Calculated properties

Formula; Space group; Case; Functional; Result
Rb2ZrCl4Br2; C2/m; -; DFT (PBEsol); energy of formation -1.95 eV/atom
SrRh5P2; Immm; -; PET-OMat-S (machine-learned potential); bulk modulus 150 GPa
Mg9Si5; P63/m; Sb substituting for Mg (11-fold site), 1 in 18; DFT (PBEsol); substitution energy 1.14 eV
MgFe2O4; P2/m; Ti at the Fe position, site fraction 1/8; DFT (PBEsol); substitution energy -4.43 eV